{"compound": "copper (Cu)", "space_group": "Fm-3m, No. 225", "system": "kink site along the close-packed B step edge, with a triangular microfacet, on the (111) face, modeled as a stepped and kinked (13 15 7) surface, not reconstructed, inter-kink distance = 8.8 Å, terrace width = 7.3 Å", "method": "GGA-PBEsol", "reduction in kink energy due to relaxation [meV]": 30, "broken-bond count per kink (kinked minus straight step, neighbour cut-off 3.03 Å)": 1}